{"formula": "HfO₂(1̄11) (monoclinic, clean surface)", "case": "ordered monolayer of the amine C6H7N (R-NH2 → RNH2*, R = phenyl), 4.58 molecules per nm², 2 per cell", "xc": "BEEF-vdW on rev-vdW-DF2 geometries", "remark": "not checked against measurements; protons moved, so the layer isn't quite the equation's product", "energy change per molecule on reaction of the gas with the uncoated surface (negative if energy is released) [eV]": -0.73}
{"formula": "SiCl on Si-terminated NiSi₂(111)", "xc": "RPBE//rev-vdW-DF2", "remark": "the same calculation in rev-vdW-DF2 missed its lab check", "E_f [SiH₄(g)/HCl(g)/H₂(g) reference] [eV]": -0.44}
{"formula": "In(NMe2)3 adsorbed on bare Cu(111)", "case": "coverage 0.67 per nm², intact", "xc": "r2SCAN+rVV10", "d_min(In_ads-Cu_surf) [Å]": 2.44, "d_min(N_ads-Cu_surf) [Å]": 2.13, "largest Δd(In-N) on adsorption [Å]": 0.182, "largest Δd(C-N) on adsorption [Å]": 0.021}
{"formula": "β-Si₃N₄(0001) with surface densities of 6.0 nm⁻² for NH₂ and 6.0 nm⁻² for NH", "case": "band of the scissor of NH2 bonded to two Si (one mode per cell) at the reacting site after the step N-MoCl4* + NH3 → N-MoCl3(NH2)* + HCl (earlier: MoCl5 binds at N-H and loses Cl as HCl; one surface proton had also moved), 1.5 nm² cell", "xc": "r2SCAN+rVV10", "remark": "not checked against measurements; the product may have lower forms", "IR intensity per cell with the field normal to the surface [km/mol]": 24}
{"formula": "the gas-phase dissociation SnMeBr⁻ → SnMe⁻ + Br", "xc": "ωB97M-V//ωB97X-D3(BJ)", "remark": "not checked against measurements", "energy of dissociation at 0 K [eV]": 3.80}
{"formula": "gaseous GeCl4(SMe2)", "xc": "PBE0-D3(BJ)", "permanent dipole moment [D]": 1.90, "HOMO energy level [eV]": -6.46, "calculated E_gap (HOMO-LUMO) [eV]": 4.04, "zero point energy [kJ/mol]": 216.0, "molar entropy under standard conditions of pressure, 298 K [J/(mol K)]": 502, "strongest infrared absorption peak, harmonic wavenumber [1/cm]": 455}
{"formula": "reaction NbH3(cyclo[CCHCHCHCH])(Cp)* → NbH3(Cp)* + cyclo[CCHCHCHCH]* on Si-terminated NbSi2(10-12)", "xc": "optB88-vdW//rev-vdW-DF2", "remark": "this method puts whole depositions too far uphill; the surface itself rearranges", "energy change of the surface reaction, each species adsorbed on its own [eV]": -1.07}
{"formula": "gaseous InMe(SH)", "case": "name: methyl(sulfanyl)indium", "xc": "ωB97M-V//ωB97X-D3(BJ)", "remark": "not checked against measurements", "ionisation energy (vertical) [eV]": 7.48, "adiabatic ionization potential [eV]": 6.51, "EA_v [eV]": 1.42, "electron affinity E(optimized neutral) − E(optimized anion) [eV]": 1.91, "vertical detachment energy of the anion [eV]": 2.16}
{"formula": "AlCl₃ adsorbate on Cl-modified α-cristobalite SiO₂(101) (Cl: 4.9 nm⁻²)", "case": "coverage 0.61 per nm², intact", "xc": "ωB97M-V//r2SCAN+rVV10", "remark": "not checked against measurements; counts from the monomer, though the vapour can be largely dimers", "adsorbate binding energy Eb (more negative = stronger binding) [eV]": -0.64}
{"formula": "amorphous InGaZnO_x (In/Ga/Zn molar ratio 5/1/3)", "case": "O atom (bonded to 3 In and 1 Zn at 2.02 to 2.24 Å), defect-free, quenched sample 4", "xc": "HSE06 on r2SCAN geometries", "remark": "such values missed their lab check; a learned potential made the glass", "C_Q(¹⁷O) [MHz]": 1.53}
{"formula": "clean W(110)", "case": "surface W atom (bonded to 10 W, and to 2 C of the adsorbate; 0.2 Å above the adsorbate-free surface's top heavy atom; one of 2 alike) beside intact adsorbed Mo(CO)6, coverage 0.88 per nm²", "xc": "r2SCAN on r2SCAN+rVV10 geometries", "remark": "at best metastable, as a reacted form is lower", "Bader effective charge of tungsten in the ground state [e]": 0.42, "Bader atomic charge q(W) in the core-hole final state, hole charge counted [e]": -0.14}
{"formula": "polar orthorhombic (Pca21) Hf0.5Zr0.5O2 with Nb on 6.25% of the cation sites and N on 3.12% of the anion sites", "case": "stress-free, one quasi-random Hf15Zr15Nb2O62N2 cell, uniform polarization reversal through the tetragonal structure", "xc": "r2SCAN+rVV10", "average displacement of the anions with respect to the cations [Å]": 0.565, "effective anion charge averaged over the switching path [e]": -1.96}
{"formula": "gaseous SnHEt2", "case": "name: diethylhydridotin", "xc": "ωB97M-V//ωB97X-D3(BJ)", "remark": "not checked against measurements", "ionisation energy (vertical) [eV]": 7.31, "adiabatic ionization potential [eV]": 6.49, "EA_v [eV]": 1.04, "electron affinity E(optimized neutral) − E(optimized anion) [eV]": 1.66, "vertical detachment energy of the anion [eV]": 2.04}
{"formula": "CH₃CHC* → CH₂CHC* + H* on the Si-terminated C54-TiSi₂(111) surface", "xc": "rev-vdW-DF2", "remark": "not checked against measurements", "energy change of the surface reaction, each species adsorbed on its own [eV]": 0.29}
{"formula": "the gas-phase abstraction Ru(cymene)(chd) + OH → Ru(cyclo[C(C(CH3)2)CHCHC(CH3)CHCH])(chd) + H2O", "case": "chd: 1,3-cyclohexadiene, cymene: p-cymene", "xc": "ωB97X-D3(BJ)", "r(C–H) of the reacting bond in the first reactant [Å]": 1.10, "Mayer bond order of the reacting C-H bond in the first reactant": 0.92, "net charge on the Ru atom in reactant 1 by Hirshfeld partitioning [e]": 0.32, "C Hirshfeld charge (reaction site, first reactant) [e]": -0.03}
{"formula": "otherwise clean GaN(101̄0) surface", "case": "reaction CH3* + H* → CH4(g) (recombinative desorption) at two bonded surface atoms (Ga-CH3 and N-H), 1.32 nm² cell", "xc": "r2SCAN+rVV10", "transition-state Bader charge of the reacting Ga atom [e]": 1.65, "transition-state Bader charge of the reacting N atom [e]": -1.62, "transition-state Bader charge of the reacting H atom [e]": 0.35, "transition-state Bader charge of the reacting C atom [e]": -0.47}
{"formula": "gallium arsenide", "sg": "F4̄3m", "case": "substitutional Mn on the Ga site at the As-core 90° Shockley partial, Burgers vector 1/6⟨112⟩, line along ⟨110⟩, glide plane (111), core structure: glide set, with the double-period reconstruction, one defect per 16.0 Å of line", "xc": "DFT-r2SCAN", "remark": "this method missed its lab check in Si; includes the potential of a charged line, which depends on the cell", "defect–dislocation interaction energy, attraction counted as positive, Fermi energy 0.2 eV above the valence band edge [eV]": 0.72, "defect–dislocation interaction energy, attraction counted as positive, Fermi energy 0.82 eV above the valence band edge [eV]": 0.72}
{"formula": "amorphous In-Zn oxide (In:Zn = 2:1)", "case": "In atom (bonded to 5 O; 3.65 Å from the defect) at an O vacancy holding one H (charge -1; as H on metal; the missing O was bonded to 3 In and 1 Zn; nearest metals Zn at 1.8 Å, In at 1.8 Å, In at 2.2 Å, Zn at 2.9 Å and In at 3.2 Å)", "xc": "HSE06 on r2SCAN geometries", "remark": "such values missed their lab check, which had only other elements; a learned potential made the glass; it may ionize in a larger cell; metals trap two of the electrons, and in HSE06 such forms are almost never as stable as charge +1", "¹¹⁵In quadrupolar coupling constant C_Q [MHz]": 214}
{"formula": "Si(100)-(2×1), with one Cl on each dimer atom", "case": "etch step (*Si)GeCl3 + *Si-Cl → *Si-*Si + GeCl4(g), where the two that stay were already bonded before the step (GeCl4 leaving, with a neighbour's Cl; once the site has reacted with 2 Cl2; Ge in place of the reacting Si atom), 1.18 nm² cell", "xc": "HSE06-D3(BJ)//r2SCAN+rVV10 with a ωB97M-V cluster correction", "remark": "r2SCAN+rVV10 missed its lab check on desorption; includes the strain of a crowded layer", "energy of reaction with the products at infinite separation [eV]": 0.17}
{"formula": "Si₀.₅Ge₀.₅(100)-(2×1) slab with one H adsorbed on each atom of the surface dimers", "case": "tetrakis(dimethylamido)hafnium adsorbed, 1.22 nm² cell", "xc": "r2SCAN+rVV10", "remark": "one random arrangement of the alloy", "minimum Hf(molecule)–H(surface) distance [Å]": 3.10}
{"formula": "the gas-phase dissociative ionization e⁻ + BBr3(NCMe) → BBr3⁺ + MeCN + 2 e⁻", "case": "NCMe: acetonitrile", "xc": "ωB97M-V//ωB97X-D3(BJ)", "remark": "not checked against measurements", "thermochemical threshold at 0 K [eV]": 10.83}
{"formula": "amorphous InGaZnO4", "case": "In atom (bonded to 5 O at 2.04 to 2.17 Å), defect-free, quenched sample 1", "xc": "r2SCAN with semicore states", "remark": "such values missed their lab check, which had only other elements; a learned potential made the glass", "¹¹⁵In quadrupolar coupling constant C_Q [MHz]": -177}
{"formula": "α-alumina", "case": "Y_Al defect, charge +1, spin 1/2, about C1 symmetry, nucleus: Al with 6 O at 1.84 to 1.96 Å, 1.94 Å from the atom with the most spin", "xc": "DFT-HSE06", "remark": "the isotropic part lacks core polarization", "a_iso(²⁷Al) [MHz]": -15.6, "b(²⁷Al) = (A∥ − A_iso)/2 [MHz]": 1.65}
{"formula": "Si substituting for Ir at the metastable form of the coincidence interface of IrAl(110) with O-terminated α-quartz SiO2(0001)", "case": "substituting on the most open Ir site, one solute atom per 1.27 nm², matched at 10:6 surface cells, rotated by 0°, SiO2 strained by 1.4% and -0.6%", "xc": "DFT-r2SCAN", "remark": "not checked against measurements; an idealized interface, with no sites tried inside the SiO2; the partner has distorted; the clean interface may be only metastable; the host has moments that may be an artifact", "ΔE_seg from a substitutional site in bulk IrAl (negative = attractive) [eV]": -6.20}